formula & symmetry & system & method & remark & result \\
\hline
TaVMo & P3m1 & - & optB88-vdW & without LO-TO splitting & ω_max(Γ) 220 1/cm \\
ZrTaC2 & P4/mmm & - & revPBE & - & formation enthalpy -0.81 eV atom⁻¹ \\
rhombohedral Li8PbO6 & R-3 & - & LDA & - & theoretical VBM–CBM gap 2.52 eV \\
beta-Zn2P2O7 & C2/m & - & WC & - & theoretical minimum vertical band gap 4.054 eV \\
tetragonal PbHgS2 & I4/mcm & - & r2SCAN & - & lattice parameter along the a axis 7.265 Å; lattice parameter c 6.987 Å; mass per unit volume 8.499 g cm⁻³; mean nearest-neighbor separation 2.749 Å \\
cubic ZrCo2 & Fd-3m & (001) in-plane biaxial strain of +1.5% & PBE & - & density of states within about 0.2 eV of the Fermi energy 1.273 states/eV per atom \\
SnSi7C8 & P3m1 & - & PW91 & - & conduction-band effective mass 0.38 mₑ \\
monoclinic SnGe4Si7 & Cm & - & r2SCAN & - & direction-averaged hole mass m_h (harmonic mean) 0.166 mₑ \\
Mo3ReS8 & - & ultrathin sheet, biaxial in-plane strain ε = +1% & PBE & - & mean nearest-neighbor separation 2.406 Å; vertical distance between the top and bottom atoms 3.083 Å; min. S–1NN distance 2.391 Å; distance from S to its farthest first-shell neighbor 2.436 Å \\
tetragonal Rb2CaZnF6 & P4/mmm & - & LDA & - & volume 14.8 Å³/atom \\
monoclinic In5Ga3Te3Se5 & Cm & - & SevenNet-l3i5+D3(BJ) (machine-learned potential) & - & formation enthalpy -0.40 eV atom⁻¹ \\
trigonal ZrSiC2 & P3m1 & P3m1 atomic arrangement with 38% mixed pairs & PBE & doubtful: the gap is so narrow that the bands may be inverted & conduction-band effective mass 0.80 mₑ \\